r2SCAN ΔSCF on r2SCAN+rVV10 geometries gives a Br atom (in Br3Ti; bonded to Ti, and to Ru of the surface; one of 3 alike) of reacted TiBr4 (split into Br3Ti (on Al and Ru) and Br (on Ru)) on bare RuAl(110) (coverage 1.00 per nm²) (remark: not checked against measurements; other products may be lower) a Br 3d5/2 BE shift (after adding the work function of the surface without adsorbates, reference: Br attached to Ti in TiBr$_4$ vapor) of -2.20 eV, a Br 3d5/2 initial-state shift vs. Ti-bound Br in TiBr$_4$(g), adsorbate-free surface work function added of -0.02 eV and a core-hole screening part of the Br 3d5/2 CLS relative to Br bonded to Ti in an isolated TiBr$_4$ molecule, with the pre-adsorption surface work function added to the binding energy of -2.18 eV.